First-principles data

Task: estimate the GGA-PBEsol result for VRu<sub>3</sub>Ir<sub>2</sub> in P-62m.
Answer: square-wire resistivity ρ (w = 8 nm, T = 300 K) 25.2 uOhm cm